Relaxed structures from a DFT study of Ce on Al's site in GaAl7N8 (Cm)

They can include metastable forms and reference structures, such as a clean host or a free molecule. Learned potentials proposed many of the starting structures, and made any amorphous part.

A periodic cell (Al27CeGa4N32, charge +1), relaxed in r2SCAN with forces of up to 0.26 eV/Å left:
64
Lattice="-5.0094 -6.2314 -5.3961 5.0094 -6.2314 5.3961 -5.0098 -6.2314 5.3975" pbc="T T T"
Al -5.099 -7.82 -2.72
Al -2.478 -9.429 -1.816
N -4.37 -9.321 -1.848
N -4.679 -6.232 -1.8
Ce -2.446 -6.236 -1.796
N -6.912 -12.461 0.039
N -6.95 -9.298 -0.032
Ga -5.006 -9.326 -0.017
N -1.899 -9.323 -0.008
N -1.9 -3.138 -0.009
N -1.863 -6.231 0.285
Al -7.509 -10.844 0.832
N -4.378 -10.924 0.874
Al -2.505 -10.901 0.868
N 0.615 -10.875 0.932
N 0.626 -7.844 0.944
N -4.393 -7.744 0.922
N 0.627 -4.616 0.943
N 0.615 -1.585 0.93
Al -2.5 -7.829 1.004
Al -2.499 -4.633 1.003
N -6.801 -14.254 2.559
Al -4.927 -10.832 2.649
N -6.8 -10.667 2.558
Al -4.929 -14.09 2.65
N -1.973 -14.032 2.672
N -1.973 -10.892 2.673
Al -0.09 -10.873 2.677
Al -5 -7.766 2.712
Al 0.009 -7.795 2.718
Al 0.008 -4.664 2.716
N -1.881 -7.81 2.764
N -1.882 -4.649 2.764
N 0.638 -9.372 3.548
N -4.401 -15.606 3.608
Al -2.52 -15.57 3.602
N -4.496 -12.461 3.55
Al -2.516 -12.462 3.585
Al -2.521 -9.353 3.6
N -4.403 -9.316 3.609
Al 2.53 -9.259 3.58
N -4.36 -6.229 3.568
Al -2.473 -6.23 3.618
N 0.591 -6.229 3.596
Al 2.493 -6.23 3.593
Al -5 -15.575 5.397
N -1.972 -12.461 5.404
Al -0.085 -12.46 5.436
N -1.942 -9.393 5.362
Ga 0.002 -9.364 5.38
Al -5.001 -9.348 5.399
Ga -5.004 -6.23 5.392
Al 0.008 -6.231 5.395
N 3.067 -6.229 5.384
Ga -4.937 -12.462 5.474
Al -2.498 -7.847 6.23
Al -2.505 -14.017 6.314
Al -2.505 -10.904 6.314
N 0.617 -10.946 6.318
N 0.633 -7.768 6.271
Al 2.506 -7.79 6.263
N -1.884 -13.969 8.092
N -1.885 -10.953 8.094
Al 0.007 -10.923 8.108

A periodic cell (Al27CeGa4N32, charge -1, atomic moments summing to 1.4 μB), relaxed in r2SCAN:
64
Lattice="-5.0094 -6.2314 -5.3961 5.0094 -6.2314 5.3961 -5.0098 -6.2314 5.3975" pbc="T T T"
Al -5.102 -7.814 -2.71
Al -2.479 -9.381 -1.82
N -4.388 -9.337 -1.847
N -4.835 -6.23 -1.787
Ce -2.494 -6.23 -1.813
Ga -10.003 -12.462 0.005
N -6.964 -9.318 -0.029
Ga -5.021 -9.341 -0.01
N -1.896 -9.336 -0.005
N -1.896 -3.123 -0.005
N -1.822 -6.23 0.35
Al -7.505 -10.898 0.874
N -4.357 -10.934 0.864
Al -2.493 -10.897 0.867
N 0.6 -10.864 0.928
N 0.633 -7.851 0.942
N -4.405 -7.751 0.929
N 0.633 -4.609 0.942
N 0.6 -1.596 0.928
Al -2.497 -7.813 0.972
Al -2.496 -4.647 0.971
N -6.737 -14.306 2.525
N -6.737 -10.617 2.525
Al -4.921 -14.074 2.652
N -1.98 -14.056 2.665
N -1.98 -10.867 2.665
Al -0.093 -10.877 2.687
Al -4.921 -10.849 2.652
Al -5.014 -7.782 2.715
Al -0.004 -7.793 2.705
Al -0.004 -4.667 2.705
N -1.893 -7.82 2.75
N -1.893 -4.64 2.75
N 0.621 -9.354 3.549
N -4.391 -15.607 3.614
Al -2.521 -15.578 3.605
N -4.41 -12.461 3.552
Al -2.436 -12.461 3.598
N -4.391 -9.316 3.614
Al -2.521 -9.345 3.606
Al 2.531 -9.311 3.577
N -4.368 -6.23 3.56
Al -2.474 -6.23 3.583
N 0.595 -6.23 3.58
Al 2.493 -6.23 3.597
Al -5.003 -15.573 5.395
Al -0.101 -12.461 5.44
Al -5.003 -9.351 5.395
N -1.955 -9.374 5.367
Ga -0.012 -9.351 5.386
N -1.88 -6.23 5.363
Al 0.011 -6.23 5.378
N 3.074 -6.23 5.388
Ga -4.944 -12.462 5.453
N -1.988 -12.461 5.453
Al -2.504 -14.037 6.333
Al -2.504 -10.886 6.333
N 0.604 -10.94 6.325
Al -2.496 -7.793 6.27
N 0.652 -7.757 6.26
Al 2.516 -7.794 6.263
N -1.894 -13.972 8.117
N -1.894 -10.95 8.117
Al -0.004 -10.909 8.111

A periodic cell (Al27CeGa4N32, charge -3, atomic moments summing to 1.3 μB), relaxed in r2SCAN with forces of up to 0.45 eV/Å left:
64
Lattice="-5.0094 -6.2314 -5.3961 5.0094 -6.2314 5.3961 -5.0098 -6.2314 5.3975" pbc="T T T"
Al -5.017 -7.806 -2.709
Al -2.473 -9.381 -1.814
Al -7.503 -9.341 -1.821
N -4.367 -9.346 -1.837
N -4.687 -6.232 -1.831
Al -2.473 -3.082 -1.814
Ce -2.24 -6.232 -1.701
N -6.961 -9.322 -0.075
Ga -9.983 -12.463 0.008
Al -5.007 -12.463 0.007
N -1.912 -12.463 0.013
Ga -5.044 -9.401 -0.02
N -1.901 -9.347 0.009
N -1.901 -3.116 0.009
Al -4.784 -6.232 0.097
N -2.864 -6.232 0.375
Al -7.506 -10.844 0.839
N -4.345 -10.957 0.863
Al -2.479 -10.91 0.888
N 0.621 -10.851 0.902
N 0.621 -1.613 0.902
N -4.545 -7.942 1.028
Al -2.621 -7.866 0.986
N 0.76 -7.851 0.991
Al -2.621 -4.597 0.986
N 0.76 -4.613 0.991
N -6.742 -14.346 2.476
N -6.743 -10.581 2.476
Al -4.904 -14.062 2.671
N -1.888 -14.07 2.657
Al -4.904 -10.864 2.672
N -1.887 -10.856 2.657
Al -0.007 -10.889 2.688
N -1.857 -7.813 2.718
Al 0.043 -7.79 2.684
N -1.857 -4.651 2.718
Al 0.043 -4.674 2.684
Al -5.04 -7.82 2.77
N -4.203 -12.463 3.385
Al -2.468 -6.232 3.547
N -4.362 -15.59 3.638
Al -2.331 -12.463 3.601
Al -2.494 -9.354 3.575
N -4.362 -9.336 3.638
N 0.642 -9.348 3.559
N -4.361 -6.232 3.555
N 0.585 -6.232 3.612
Al 2.483 -6.232 3.634
Ga -5.01 -12.463 5.336
N -1.951 -9.372 5.321
Al -4.992 -15.476 5.409
N -1.809 -12.463 5.441
Al -4.992 -9.451 5.409
Ga -0.034 -9.294 5.377
N -1.909 -6.232 5.383
Al -2.497 -7.851 6.235
Al -2.396 -14.007 6.327
Al -2.396 -10.92 6.327
Al 2.531 -7.785 6.284
N 0.665 -7.738 6.259
N 0.464 -10.753 6.424
N -1.897 -13.961 8.172
N -1.897 -10.965 8.172
Al -0.03 -10.875 8.166

A periodic cell (Al27CeGa4N32, charge -2, atomic moments summing to 0.8 μB), relaxed in r2SCAN with forces of up to 0.25 eV/Å left:
64
Lattice="-5.0094 -6.2314 -5.3961 5.0094 -6.2314 5.3961 -5.0098 -6.2314 5.3975" pbc="T T T"
Al -5.031 -7.804 -2.713
Al -2.464 -9.41 -1.821
Al -7.507 -9.34 -1.81
N -4.355 -9.333 -1.843
N -4.667 -6.233 -1.83
Ce -2.256 -6.216 -1.704
N -6.961 -9.321 -0.064
Ga -9.982 -12.464 0.006
N -6.912 -12.463 0.012
N -1.911 -12.466 0.006
Ga -5.041 -9.391 -0.026
N -1.901 -9.319 0.001
N -1.899 -3.154 -0.003
Al -4.797 -6.231 0.097
N -2.836 -6.232 0.37
N -4.341 -10.95 0.849
Al -7.502 -10.844 0.848
Al -2.474 -10.904 0.877
N 0.622 -10.855 0.909
N 0.621 -1.61 0.908
N -4.534 -7.929 1.023
Al -2.62 -7.864 1.021
N 0.74 -7.844 0.974
Al -2.626 -4.601 1.021
N 0.739 -4.621 0.973
N -6.744 -14.328 2.512
N -6.734 -10.588 2.499
Al -4.889 -14.073 2.649
Al -4.883 -10.848 2.645
N -1.901 -14.068 2.654
N -1.9 -10.859 2.656
Al -0.021 -10.892 2.684
N -1.855 -7.812 2.737
Al 0.044 -7.793 2.685
N -1.856 -4.651 2.736
Al 0.044 -4.671 2.685
Al -5.036 -7.812 2.767
N -4.247 -12.46 3.39
N -4.37 -15.589 3.637
Al -2.363 -12.463 3.593
Al -2.495 -9.354 3.588
N 0.652 -9.361 3.553
N -4.367 -9.335 3.637
Al 2.543 -9.29 3.573
N -4.355 -6.231 3.559
Al -2.462 -6.232 3.573
N 0.587 -6.232 3.606
Al 2.482 -6.233 3.627
N -1.952 -9.371 5.337
Al -4.984 -15.5 5.414
Ga -4.989 -12.466 5.356
N -1.817 -12.463 5.422
Al -4.982 -9.427 5.412
Ga -0.033 -9.303 5.371
Al 0.009 -6.232 5.396
Al -2.494 -7.848 6.25
N 0.666 -7.745 6.248
Al -2.406 -13.998 6.315
Al -2.407 -10.928 6.315
Al 2.534 -7.798 6.271
N 0.472 -10.765 6.42
N -1.896 -13.957 8.154
N -1.896 -10.971 8.153
Al -0.028 -10.883 8.165

A periodic cell (Al27CeGa4N32, charge -2, atomic moments summing to 1.8 μB), relaxed in r2SCAN with forces of up to 0.30 eV/Å left:
64
Lattice="-5.0094 -6.2314 -5.3961 5.0094 -6.2314 5.3961 -5.0098 -6.2314 5.3975" pbc="T T T"
Al -5.039 -7.806 -2.712
Al -2.491 -9.386 -1.817
N -4.389 -9.349 -1.842
N -4.69 -6.23 -1.797
Ce -2.277 -6.23 -1.759
N -6.962 -9.279 -0.055
Al -5.022 -12.461 0.021
N -1.919 -9.35 0.006
Ga -5.025 -9.343 -0.007
N -1.919 -3.109 0.006
N -1.913 -6.23 0.48
Al -7.523 -10.838 0.825
N -4.373 -10.929 0.885
Al -2.503 -10.907 0.887
N 0.598 -10.852 0.897
N -4.428 -7.766 0.943
N 0.598 -1.608 0.898
Al -2.527 -7.833 0.998
N 0.643 -7.825 0.954
Al -2.527 -4.627 0.998
N 0.643 -4.635 0.954
N -6.792 -14.357 2.462
N -6.792 -10.566 2.462
Al -4.971 -14.071 2.689
N -1.916 -14.044 2.659
Al -4.971 -10.852 2.689
N -1.915 -10.879 2.659
Al -0.029 -10.886 2.685
Al -5.026 -7.783 2.72
Al -0.009 -7.786 2.703
Al -0.009 -4.674 2.703
N -1.894 -7.836 2.778
N -1.894 -4.624 2.778
N -4.305 -12.461 3.468
N -4.384 -15.615 3.605
Al -2.515 -15.546 3.591
Al -2.423 -12.461 3.581
Al -2.515 -9.377 3.591
N -4.384 -9.308 3.605
N 0.621 -9.342 3.554
Al 2.518 -9.306 3.579
N -4.373 -6.23 3.557
Al -2.479 -6.23 3.581
N 0.571 -6.23 3.611
Al 2.471 -6.23 3.612
N -1.953 -9.412 5.341
Al -5.025 -15.517 5.378
Ga -5.027 -12.461 5.372
N -1.936 -12.461 5.429
Al -0.044 -12.461 5.419
Al -5.025 -9.406 5.378
Ga -0.015 -9.348 5.389
Ga -5.006 -6.23 5.393
N -1.921 -6.23 5.396
N 3.063 -6.23 5.394
Al -2.514 -7.853 6.221
Al -2.501 -14.01 6.329
Al -2.5 -10.912 6.329
N 0.582 -10.925 6.339
N 0.636 -7.763 6.281
Al 2.506 -7.785 6.283
N -1.903 -13.958 8.127
N -1.903 -10.965 8.127
Al -0.016 -10.908 8.116

A periodic cell (Al27CeGa4N32, atomic moments summing to 0.9 μB), relaxed in r2SCAN:
64
Lattice="-5.0094 -6.2314 -5.3961 5.0094 -6.2314 5.3961 -5.0098 -6.2314 5.3975" pbc="T T T"
Al -5.112 -7.814 -2.716
Al -2.469 -9.41 -1.823
N -4.372 -9.319 -1.849
N -4.784 -6.23 -1.794
Ce -2.483 -6.23 -1.806
N -6.913 -12.461 0.021
N -6.953 -9.294 -0.04
Ga -5.01 -9.327 -0.014
N -1.898 -9.33 -0.007
N -1.898 -3.13 -0.007
N -1.833 -6.23 0.327
Al -7.495 -10.847 0.847
N -4.372 -10.928 0.867
Al -2.504 -10.898 0.863
N 0.618 -10.875 0.934
N 0.631 -7.851 0.945
N -4.394 -7.744 0.925
N 0.631 -4.609 0.945
N 0.618 -1.585 0.934
Al -2.49 -7.814 0.991
Al -2.49 -4.646 0.991
N -6.771 -14.289 2.535
N -6.771 -10.634 2.534
Al -4.93 -14.084 2.652
N -1.983 -14.046 2.661
N -1.983 -10.876 2.661
Al -0.102 -10.877 2.68
Al -4.931 -10.839 2.652
Al -5.006 -7.774 2.712
Al 0.004 -7.798 2.714
Al 0.004 -4.662 2.714
N -1.885 -7.817 2.765
N -1.885 -4.643 2.765
N -4.445 -12.461 3.548
N 0.637 -9.372 3.548
N -4.399 -15.608 3.614
Al -2.524 -15.57 3.6
Al -2.474 -12.461 3.589
Al -2.524 -9.352 3.6
N -4.399 -9.315 3.614
Al 2.54 -9.282 3.573
N -4.362 -6.23 3.564
Al -2.471 -6.23 3.607
N 0.589 -6.23 3.592
Al 2.491 -6.23 3.597
Al -5.001 -15.577 5.4
N -1.988 -12.461 5.431
Al -0.103 -12.461 5.437
N -1.944 -9.397 5.356
Ga 0 -9.365 5.382
Al -5 -9.345 5.4
Ga -4.997 -6.23 5.396
Al 0.003 -6.23 5.39
N 3.071 -6.23 5.387
Ga -4.941 -12.461 5.462
Al -2.485 -7.845 6.243
Al -2.506 -14.024 6.326
Al -2.506 -10.899 6.326
N 0.616 -10.948 6.322
N 0.637 -7.764 6.263
Al 2.505 -7.793 6.26
N -1.888 -13.965 8.106
N -1.888 -10.958 8.106
Al 0.003 -10.918 8.108

A periodic cell (Al27CeGa4N32, charge +1), relaxed in r2SCAN with forces of up to 0.21 eV/Å left:
64
Lattice="-5.0094 -6.2314 -5.3961 5.0094 -6.2314 5.3961 -5.0098 -6.2314 5.3975" pbc="T T T"
Al -4.995 -7.771 -2.709
N -4.369 -9.338 -1.878
Al -2.49 -9.348 -1.836
N -4.411 -6.215 -1.8
Al -2.507 -6.261 -1.706
N -6.879 -9.112 -0.142
Ga -4.944 -9.284 -0.048
N -1.972 -9.337 -0.027
Al -0.082 -9.311 -0.026
Ga -0.001 -6.233 0.012
Al 0.014 -3.109 0.017
N -1.943 -6.248 0.064
N -1.884 -3.095 0.066
Ce -7.451 -10.917 0.905
N -4.508 -10.941 0.918
Al -2.531 -10.899 0.894
N 0.351 -10.867 0.92
Al -2.513 -7.803 0.912
N 0.625 -7.839 0.909
N -4.389 -7.737 0.932
Al -2.488 -4.668 0.928
N 0.613 -4.641 0.923
N 0.633 -1.565 0.913
N -6.907 -13.991 2.691
Al -5.004 -14.012 2.699
N -1.876 -13.979 2.668
N -1.971 -10.902 2.703
Al -0.088 -10.899 2.741
Al -5.004 -7.794 2.702
N -1.879 -7.842 2.663
Al 0.014 -7.811 2.684
N -1.897 -4.67 2.735
Al 0.006 -4.673 2.698
Al -4.927 -10.908 2.788
N -6.802 -10.907 2.993
Al -2.513 -15.518 3.515
Al -2.479 -6.296 3.516
N -4.419 -15.575 3.6
N -4.363 -12.491 3.584
Al -2.485 -12.468 3.61
N 0.634 -9.362 3.558
N -4.397 -9.32 3.621
Al -2.511 -9.344 3.603
N -4.379 -6.233 3.563
N 0.615 -6.242 3.55
Al 2.499 -6.229 3.557
Al 2.528 -9.312 3.693
N -1.792 -6.481 5.248
Al 0.085 -6.308 5.347
N -1.884 -12.418 5.397
Al 0.013 -12.444 5.41
N -1.939 -9.397 5.389
Ga 0.004 -9.365 5.406
Ga 4.929 -6.264 5.365
N 2.988 -6.233 5.368
Al -2.5 -13.932 6.29
Al -2.505 -10.911 6.304
N 0.636 -10.935 6.328
Al -2.487 -7.875 6.286
N 0.634 -7.788 6.33
Al 2.507 -7.78 6.31
N -1.896 -14.038 8.089
N -1.883 -10.908 8.089
Al 0.014 -10.906 8.097

A periodic cell (Al27CeGa4N32, charge -1, atomic moments summing to 1.4 μB), relaxed in r2SCAN with forces of up to 0.12 eV/Å left:
64
Lattice="-5.0094 -6.2314 -5.3961 5.0094 -6.2314 5.3961 -5.0098 -6.2314 5.3975" pbc="T T T"
Al -5.002 -7.773 -2.708
N -4.363 -9.345 -1.889
Al -2.489 -9.352 -1.833
N -4.448 -6.227 -1.771
Al -2.518 -6.245 -1.788
Al -2.485 -3.102 -1.771
N -6.832 -9.055 -0.195
Ga -4.95 -9.3 -0.038
N -1.982 -9.321 -0.037
Al -0.09 -9.317 -0.016
N -1.971 -6.255 0.029
Ga -0.025 -6.236 -0.005
N -1.905 -3.088 0.039
Al -0.007 -3.114 0
Ce -7.476 -10.915 0.912
N -4.43 -10.944 0.919
Al -2.461 -10.897 0.912
N 0.211 -10.863 0.93
Al -2.517 -7.799 0.898
N 0.61 -7.829 0.907
N -4.383 -7.738 0.944
Al -2.494 -4.669 0.89
N 0.601 -4.644 0.91
N 0.611 -1.588 0.909
N -1.879 -13.975 2.647
N -1.881 -7.842 2.644
N -6.88 -14.035 2.71
Al -4.994 -14.023 2.708
Al -0.098 -10.904 2.745
Al -4.996 -7.787 2.71
Al 0.009 -7.811 2.686
N -1.896 -4.671 2.694
Al 0.002 -4.674 2.687
Al -4.915 -10.909 2.778
N -1.985 -10.9 2.757
N -6.733 -10.908 3.05
Al -2.492 -15.521 3.52
Al -2.458 -6.291 3.529
N 0.627 -6.236 3.54
N -4.404 -15.585 3.608
N -4.345 -12.503 3.586
Al -2.475 -12.482 3.635
N 0.607 -9.357 3.58
N -4.378 -9.308 3.622
Al -2.503 -9.326 3.629
N -4.365 -6.228 3.565
Al 2.506 -6.226 3.561
N -1.743 -6.525 5.203
Al -0.008 -12.457 5.427
N -1.903 -12.419 5.432
N -1.961 -9.382 5.427
Ga -0.018 -9.35 5.42
Al 0.085 -6.298 5.352
Ga 4.938 -6.257 5.38
N 2.986 -6.243 5.36
Al -2.5 -13.984 6.303
Al -2.516 -10.906 6.315
N 0.628 -10.935 6.33
Al -2.494 -7.806 6.306
N 0.643 -7.786 6.341
Al 2.508 -7.782 6.295
N -1.876 -14.005 8.105
N -1.878 -10.908 8.096
Al 0.02 -10.906 8.104

A periodic cell (Al27CeGa4N32, charge -3, atomic moments summing to 1.3 μB), relaxed in r2SCAN with forces of up to 0.41 eV/Å left:
64
Lattice="-5.0094 -6.2314 -5.3961 5.0094 -6.2314 5.3961 -5.0098 -6.2314 5.3975" pbc="T T T"
Al -4.956 -7.79 -2.706
N -4.239 -9.301 -1.926
Al -2.39 -9.337 -1.819
N -4.406 -6.224 -1.799
Al -2.502 -6.238 -1.735
Al -2.477 -3.1 -1.74
Ga -5.034 -9.434 -0.009
N -1.825 -9.33 -0.037
Al -4.984 -6.273 0.004
N -1.973 -6.25 0.047
Ga -0.049 -6.183 0.026
Al 0 -3.098 0.016
N -1.898 -3.079 0.063
Al -2.355 -10.899 0.92
N 0.33 -10.88 0.938
Ce -7.268 -10.819 0.854
Al -2.449 -7.841 0.894
N -4.303 -7.734 0.908
Al -2.502 -4.677 0.891
N 0.592 -4.607 0.945
N 0.634 -1.571 0.897
N -4.223 -11.075 1.04
N 0.469 -7.663 1.048
Al -5.021 -13.981 2.647
Al -5.008 -7.853 2.627
N -6.901 -13.957 2.669
N -1.847 -14.008 2.668
Al -0.028 -10.895 2.726
N -1.916 -7.857 2.687
N -1.921 -4.679 2.679
Al -4.906 -10.912 2.777
N -1.903 -10.921 2.789
Al -0.045 -7.76 2.772
Al -0.006 -4.621 2.782
N -6.749 -10.912 3.097
N -4.571 -15.597 3.374
Al -2.63 -15.547 3.465
N -4.398 -6.261 3.507
Al -2.5 -6.288 3.538
N -4.345 -12.513 3.62
Al -2.47 -12.515 3.645
Al -2.496 -9.358 3.632
N -4.371 -9.323 3.642
N 0.625 -9.334 3.583
N 0.641 -6.207 3.588
Al 2.509 -6.235 3.584
N -2.874 -15.248 5.181
N -1.76 -6.57 5.199
Al -4.79 -15.492 5.348
N -1.88 -12.45 5.439
N -1.946 -9.42 5.431
Ga -0.002 -9.35 5.42
N 3.072 -6.253 5.356
Al 0.084 -6.231 5.371
Al -2.633 -13.932 6.335
N 0.627 -10.959 6.272
Al -2.531 -10.93 6.32
Al -2.489 -7.846 6.276
N 0.661 -7.77 6.298
Al 2.528 -7.755 6.305
Al -0.026 -10.954 8.027
N -1.905 -14.023 8.102
N -1.901 -10.946 8.078
Ga 0 -12.457 10.751

A periodic cell (Al27CeGa4N32, charge -2, atomic moments summing to 0.8 μB), relaxed in r2SCAN with forces of up to 0.11 eV/Å left:
64
Lattice="-5.0094 -6.2314 -5.3961 5.0094 -6.2314 5.3961 -5.0098 -6.2314 5.3975" pbc="T T T"
Al -4.956 -7.792 -2.702
N -4.259 -9.319 -1.908
Al -2.397 -9.338 -1.819
N -4.409 -6.225 -1.796
Al -2.504 -6.223 -1.739
Al -2.466 -3.094 -1.712
Ga -5.03 -9.411 -0.025
N -1.838 -9.334 -0.036
Al -4.985 -6.274 0.008
N -1.982 -6.243 0.048
Ga -0.057 -6.185 0.024
Al 0.008 -3.095 0.016
N -1.889 -3.084 0.075
Ce -7.278 -10.832 0.84
Al -2.384 -10.9 0.912
N 0.355 -10.879 0.94
N -4.327 -7.757 0.917
Al -2.458 -7.842 0.891
Al -2.499 -4.675 0.913
N 0.599 -4.609 0.932
N 0.641 -1.568 0.9
N -4.266 -11.073 1.025
N 0.468 -7.667 1.04
N -6.908 -13.95 2.667
Al -5.028 -13.988 2.652
N -1.847 -14.004 2.672
Al -0.039 -10.902 2.726
N -1.916 -7.855 2.683
Al -4.997 -7.829 2.653
N -1.91 -4.668 2.716
Al 0.012 -4.632 2.745
Al -4.892 -10.928 2.792
N -1.917 -10.919 2.773
Al -0.043 -7.767 2.766
N -6.748 -10.89 3.061
N -4.57 -15.593 3.393
Al -2.641 -15.524 3.467
Al -2.487 -6.295 3.531
N -4.386 -6.249 3.528
N -4.349 -12.521 3.621
Al -2.47 -12.509 3.64
Al -2.497 -9.357 3.625
N -4.376 -9.324 3.634
N 0.639 -9.342 3.574
N 0.638 -6.209 3.586
Al 2.51 -6.239 3.574
N -2.853 -15.254 5.199
N -1.738 -6.543 5.198
Al -4.803 -15.491 5.349
N -1.879 -12.44 5.431
N -1.941 -9.41 5.419
Ga 0.004 -9.367 5.416
Al 0.117 -6.277 5.374
N 3.059 -6.255 5.354
Al -2.643 -13.901 6.32
N 0.631 -10.968 6.285
Al -2.523 -10.921 6.312
Al -2.48 -7.839 6.269
N 0.666 -7.794 6.306
Al 2.534 -7.762 6.313
Al -0.026 -10.948 8.037
N -1.902 -14.039 8.086
N -1.902 -10.944 8.075
Ga -0.014 -12.459 10.765

A periodic cell (Al27CeGa4N32, charge -2, atomic moments summing to 1.8 μB), relaxed in r2SCAN with forces of up to 0.27 eV/Å left:
64
Lattice="-5.0094 -6.2314 -5.3961 5.0094 -6.2314 5.3961 -5.0098 -6.2314 5.3975" pbc="T T T"
Al -5.013 -7.781 -2.697
N -4.356 -9.325 -1.87
Al -2.49 -9.343 -1.817
N -4.43 -6.229 -1.786
Al -2.519 -6.259 -1.722
Al -2.487 -3.101 -1.748
N -6.935 -8.957 -0.247
Ga -5.039 -9.387 -0.009
N -1.933 -9.336 -0.033
Al -0.036 -9.322 -0.025
Ga -0.029 -6.224 0.011
Al -0.011 -3.11 0.02
N -1.969 -6.273 0.07
N -1.908 -3.076 0.056
Ce -7.28 -10.889 0.892
Al -2.439 -10.911 0.917
N 0.343 -10.859 0.912
N -4.386 -7.757 0.909
Al -2.525 -7.832 0.903
N 0.595 -7.814 0.919
Al -2.499 -4.669 0.892
N 0.615 -1.584 0.924
N -4.316 -11.002 0.976
N 0.582 -4.637 0.95
N -1.888 -13.962 2.627
N -1.89 -7.85 2.646
N -6.909 -14.005 2.698
Al -5.011 -13.986 2.683
Al -0.037 -10.898 2.716
Al -5.019 -7.84 2.668
Al -0.003 -7.802 2.694
N -1.927 -4.668 2.688
Al -4.951 -10.888 2.769
N -1.918 -10.901 2.75
Al -0.027 -4.664 2.759
N -6.778 -10.93 3.125
Al -2.537 -15.511 3.495
N -4.396 -6.253 3.52
Al -2.492 -6.293 3.53
N 0.637 -6.246 3.541
N -4.445 -15.569 3.561
N -4.35 -12.487 3.6
Al -2.473 -12.471 3.627
N -4.369 -9.315 3.649
Al -2.493 -9.341 3.625
N 0.616 -9.346 3.576
Al 2.51 -6.226 3.57
N -1.793 -6.602 5.188
Al 0.036 -6.247 5.339
Al -0.011 -12.471 5.412
N -1.904 -12.391 5.43
N -1.957 -9.414 5.424
Ga -0.018 -9.344 5.413
N 3.047 -6.238 5.351
Al -2.525 -13.943 6.296
Al -2.534 -10.907 6.329
N 0.624 -10.939 6.309
Al -2.506 -7.855 6.289
N 0.634 -7.768 6.316
Al 2.502 -7.753 6.282
N -1.903 -14.013 8.097
N -1.888 -10.902 8.099
Al 0.008 -10.912 8.083
Ga -0.015 -12.473 10.762

A periodic cell (Al27CeGa4N32, atomic moments summing to 0.9 μB), relaxed in r2SCAN:
64
Lattice="-5.0094 -6.2314 -5.3961 5.0094 -6.2314 5.3961 -5.0098 -6.2314 5.3975" pbc="T T T"
Al -4.996 -7.771 -2.708
N -4.368 -9.341 -1.885
Al -2.493 -9.344 -1.84
N -4.413 -6.216 -1.795
Al -2.497 -6.247 -1.721
Al -2.471 -3.097 -1.717
N -6.85 -9.08 -0.165
Ga -4.949 -9.296 -0.042
N -1.986 -9.322 -0.04
Al -0.098 -9.315 -0.024
Ga -0.006 -6.237 0.01
Al 0.009 -3.107 0.013
N -1.949 -6.253 0.063
N -1.888 -3.088 0.065
Ce -7.49 -10.922 0.903
N -4.457 -10.944 0.921
Al -2.49 -10.897 0.901
N 0.243 -10.865 0.923
Al -2.518 -7.803 0.91
N 0.626 -7.842 0.909
N -4.387 -7.735 0.936
Al -2.485 -4.667 0.918
N 0.612 -4.641 0.918
N 0.634 -1.567 0.912
N -6.903 -13.999 2.693
Al -5.003 -14.017 2.702
N -1.876 -13.975 2.659
N -1.986 -10.902 2.734
Al -0.105 -10.901 2.741
Al -5.003 -7.79 2.703
N -1.879 -7.845 2.655
Al 0.013 -7.811 2.685
N -1.897 -4.67 2.719
Al 0.002 -4.672 2.693
Al -4.929 -10.908 2.782
N -6.774 -10.908 3.028
Al -2.5 -15.519 3.528
Al -2.465 -6.295 3.53
N 0.62 -6.238 3.542
N -4.415 -15.578 3.603
N -4.359 -12.498 3.586
Al -2.486 -12.475 3.621
N 0.632 -9.362 3.56
N -4.392 -9.312 3.622
Al -2.512 -9.335 3.614
N -4.374 -6.231 3.564
Al 2.498 -6.23 3.554
N -1.762 -6.513 5.226
Al 0.083 -6.301 5.349
N -1.888 -12.414 5.409
Al 0.008 -12.45 5.411
N -1.943 -9.399 5.401
Ga -0.001 -9.358 5.406
Ga 4.92 -6.261 5.368
N 2.978 -6.244 5.359
Al -2.489 -13.951 6.285
Al -2.505 -10.91 6.308
N 0.637 -10.935 6.325
Al -2.478 -7.852 6.28
N 0.637 -7.789 6.335
Al 2.504 -7.78 6.308
N -1.893 -14.031 8.093
N -1.879 -10.907 8.092
Al 0.02 -10.905 8.098

A periodic cell (Al27CeGa4N32, charge +1), relaxed in r2SCAN with forces of up to 0.14 eV/Å left:
64
Lattice="-5.0094 -6.2314 -5.3961 5.0094 -6.2314 5.3961 -5.0098 -6.2314 5.3975" pbc="T T T"
Al -5.002 -7.864 -2.683
N -4.364 -9.389 -1.846
Al -2.478 -9.363 -1.819
Al -2.44 -6.301 -1.761
Al -2.399 -3.043 -1.755
N -4.317 -6.457 -1.666
N -1.963 -12.447 -0.008
N -1.897 -9.361 -0.005
N -6.948 -9.316 -0.03
Ga -5.009 -9.332 -0.025
N -1.94 -6.239 0.038
Ga -0.003 -6.229 0.037
N -1.881 -3.105 0.046
Al 0.004 -3.114 0.039
Al -5.003 -6.292 0.068
Al -7.426 -10.907 0.822
N -4.475 -10.934 0.915
Al -2.596 -10.897 0.865
N 0.616 -7.852 0.931
Al -2.486 -7.81 0.915
Al -2.499 -4.668 0.905
N 0.634 -4.638 0.927
N 0.616 -1.564 0.932
N -4.369 -7.799 0.955
N -6.893 -14.043 2.683
Al -5.015 -14.011 2.686
N -1.889 -13.998 2.706
N -7.016 -10.906 2.705
Al -5.037 -10.904 2.709
N -2.149 -10.897 2.696
Ce 0.069 -10.88 2.7
Al -5.012 -7.789 2.693
N -1.884 -7.816 2.709
Al 0.011 -7.702 2.71
N -1.899 -4.668 2.696
Al -0.002 -4.668 2.692
N -4.401 -15.56 3.53
N -4.365 -6.242 3.5
Al -2.507 -15.571 3.573
N -4.46 -12.469 3.582
Al -2.579 -12.488 3.615
N -4.497 -9.336 3.625
Al -2.607 -9.316 3.611
Al -2.48 -6.234 3.579
N 0.606 -6.179 3.594
Al 2.501 -6.212 3.575
N 0.742 -9.1 3.697
Al -5.001 -15.545 5.3
Ga -5.02 -6.264 5.307
N -1.903 -12.464 5.386
N -1.965 -9.346 5.382
N -1.885 -6.259 5.371
Al 0.004 -6.234 5.377
Ga -0.011 -9.292 5.467
N -4.29 -17.099 6.044
Al -2.499 -14.021 6.3
Al -2.487 -10.91 6.3
N 0.614 -10.939 6.279
Al -2.501 -7.779 6.298
Al 2.517 -7.774 6.311
N 0.633 -7.709 6.341
N -1.879 -13.984 8.08
N -1.872 -10.908 8.084
Al 0.018 -10.905 8.073
